{"formula": "monoclinic MgAu8Al2 intermetallic", "sg": "C2/m, #12", "case": "(110) slab, 7.7 Å thick", "xc": "WC", "work function φ [eV]": 4.89}
{"formula": "cubic barium iridium phosphide (BaIrP)", "sg": "P213, #198", "case": "neutral xenon at an interstitial site (Xe_i), 48-atom supercell", "xc": "HISS", "electronic density of states near the Fermi level (within about 0.4 eV) [states/eV per atom]": 0.204}
{"formula": "rhombohedral BaPdAg2In4 intermetallic", "sg": "R-3m, #166", "case": "(10-10) slab, 5.4 Å thick", "xc": "hybrid DFT (HSE06)", "remark": "doubtful: it includes the strain energy of another functional's geometry", "surface energy per unit area [J/m²]": 0.66}
{"formula": "tetragonal SrSiAs2", "sg": "I-42d, #122", "xc": "PET-OMAD-S (machine-learned potential)", "formation energy per atom [eV atom⁻¹]": -0.61}
{"formula": "cubic magnesium ruthenium cobalt germanide (MgRuCoGe)", "sg": "F-43m, #216", "xc": "optB86b-vdW", "remark": "doubtful: it includes the strain energy of another functional's geometry", "formation energy per atom [eV atom⁻¹]": -0.16}
{"formula": "monoclinic Ga4Al3N3P4", "sg": "Cm, #8", "case": "sulfur dopant on a nitrogen site (S_N) (next to 4 Al), 1-in-9 replacement", "xc": "r2SCAN+D3(BJ)-ATM", "remark": "doubtful", "net magnetic moment of the simulation cell (spin only) [μB]": 0.000, "largest local spin magnetic moment μ_spin [μB]": 0.000}
{"formula": "orthorhombic RuRh3Al4 intermetallic", "sg": "Pmmm, #47", "case": "neutral aluminum vacancy defect (v_Al) (next to 6 Al, 6 Rh and 2 Ru), 32-atom supercell", "xc": "hybrid DFT (HSE06)", "electronic density of states near the Fermi level (within about 0.4 eV) [states/eV per atom]": 0.231}
{"formula": "trigonal Ru2CoAl3 intermetallic", "sg": "P-3m1, #164", "xc": "DFT (r2SCAN)", "electronic density of states near the Fermi level (within about 0.2 eV) [states/eV per atom]": 0.630}
{"formula": "SiGe", "sg": "Fmmm", "xc": "GW (G0W0@r2SCAN)", "calculated direct band gap [eV]": 0.802}
{"formula": "TiGa2", "sg": "I41/amd", "xc": "DFT (PBEsol)", "formation energy per atom [eV atom⁻¹]": -0.51}
{"formula": "Sr2Ir2Si", "sg": "C2/c", "case": "(100) surface, 9.6 Å film", "xc": "v2-sregTM", "calculated band-gap energy [eV]": 0.00}
{"formula": "BaWO4", "sg": "P21/m", "case": "(001) surface, 7.3 Å film", "xc": "DFT (r2SCAN)", "valence band maximum below the vacuum level [eV]": 6.55}
{"formula": "triclinic Sn3Ge2Si2", "sg": "P1, #1", "case": "neutral tin vacancy defect (v_Sn) (next to 1 Ge and 3 Sn), 28-atom supercell", "xc": "DFT (PBEsol)", "mean radial displacement of the defect's first coordination shell (positive outward) [Å]": -0.620, "maximum change in position of a host atom [Å]": 0.784}
{"formula": "rhombohedral TaWCo9Cu intermetallic", "sg": "R3m, #160", "case": "niobium dopant on a tantalum site (Nb_Ta), 1-in-4 replacement", "xc": "SevenNet-l3i5 (machine-learned potential)", "ΔE_sub [eV]": 0.34}
{"formula": "tetragonal SrNbIr intermetallic", "sg": "P4/nmm, #129", "case": "(100) slab, 4.5 Å thick", "xc": "DFT (r2SCAN)", "calculated band-gap energy [eV]": 0.00}
{"formula": "monoclinic ordered Sn0.125Ge0.875", "sg": "C2/m, #12", "case": "neutral germanium vacancy defect (v_Ge) (site 5 of 5), 32-atom supercell", "xc": "GFN1-xTB (tight binding)", "remark": "doubtful: a label or description may not fit the structure that was computed", "electronic density of states near the Fermi level (within about 0.4 eV) [states/eV per atom]": 0.285}
{"formula": "tetragonal lanthanum ruthenium nickel arsenide (LaRuNiAs2)", "sg": "P4/nmm, #129", "xc": "hybrid DFT (HSE06)", "calculated band-gap energy [eV]": 0.00}
{"formula": "tetragonal BaSe2S", "sg": "P-421m, #113", "case": "potassium dopant on a barium site (K_Ba), 1-in-8 replacement", "xc": "hybrid DFT (HSE06)", "calculated largest eigenvalue gap in the neighborhood of the Fermi level [eV]": 1.957, "calculated energy gap between occupied and unoccupied states [eV]": 0.000}
{"formula": "orthorhombic AgCu6 intermetallic", "sg": "Immm, #71", "case": "(010) slab, 3.5 Å thick", "xc": "DFT (r2SCAN)", "average distance from each atom to its closest neighbor [Å]": 2.462, "film thickness (nucleus to nucleus) [Å]": 2.385, "separation of the closest pair of atoms [Å]": 2.425}
{"formula": "orthorhombic La2Cu3Ga intermetallic", "sg": "Fmmm, #69", "case": "palladium dopant on a copper site (Pd_Cu) (site 2 of 2), 8.33% Pd-doped", "xc": "DFT (r2SCAN)", "electronic density of states near the Fermi level (within about 0.4 eV) [states/eV per atom]": 0.747}
{"formula": "monoclinic barium gold phosphide (Ba8Au2P)", "sg": "C2/m, #12", "xc": "DFT (PBEsol)", "electronic density of states near the Fermi level (within about 0.4 eV) [states/eV per atom]": 1.199}
{"formula": "MoSi2-type Ti2Pd", "case": "molybdenum dopant on a titanium site (Mo_Ti), 1-in-18 replacement", "xc": "MACE-MPA-0 (machine-learned potential)", "ΔE_sub [eV]": 0.95}
{"formula": "MgBe2P2", "sg": "P-3m1", "case": "(11-20) surface, 10.9 Å film", "xc": "DFT (r2SCAN)", "electron affinity χ [eV]": 3.57}
{"formula": "Hf2MnAu9", "sg": "P4/mmm", "xc": "DFT (r2SCAN)", "magnetic moment per atom [Bohr magnetons per atom]": 0.40}
{"formula": "hexagonal HfCuZn intermetallic", "sg": "P-62m, #189", "case": "(10-10) slab, 5.8 Å thick", "xc": "DFT (PBEsol)", "surface energy per unit area [J/m²]": 2.36}
{"formula": "monoclinic SnGe3S2Te2", "sg": "Pm, #6", "xc": "B1WC", "remark": "doubtful", "calculated largest eigenvalue gap in the neighborhood of the Fermi level [eV]": 0.579, "calculated energy gap between occupied and unoccupied states [eV]": 0.579}
{"formula": "monoclinic iron bismuth fluoride (FeBi2F8)", "sg": "C2/m, #12", "case": "(100) slab, 9.3 Å thick", "xc": "r2SCAN+rVV10", "valence band maximum below the vacuum level [eV]": 2.92}
{"formula": "cubic calcium tin oxide (Ca6Sn2O)", "sg": "Fm-3m, #225", "case": "(111) slab, 22.5 Å thick", "xc": "DFT (PBEsol)", "work function φ [eV]": 3.33}
{"formula": "hexagonal sodium beryllium phosphide (NaBeP)", "sg": "P-6m2, #187", "xc": "MACE-MPA-0 (machine-learned potential)", "lowest zone-center optical phonon frequency (negative if imaginary) [cm⁻¹]": 135.2}
{"formula": "monoclinic In2Ga3PAs4", "sg": "Cm, #8", "case": "tin dopant on an indium site (Sn_In) (next to 3 As and 1 P), 1-in-6 replacement", "xc": "hybrid DFT (HSE06)", "calculated largest eigenvalue gap in the neighborhood of the Fermi level [eV]": 0.751, "calculated energy gap between occupied and unoccupied states [eV]": 0.000}
{"formula": "Ti4AuAg", "sg": "P4/mmm", "xc": "DFT (PBEsol)", "electronic density of states near the Fermi level (within about 0.4 eV) [states/eV per atom]": 0.767}
{"formula": "β-CuCNS", "sg": "R3m", "xc": "hybrid DFT (HSE06)", "average electron effective mass [m_e]": 0.51}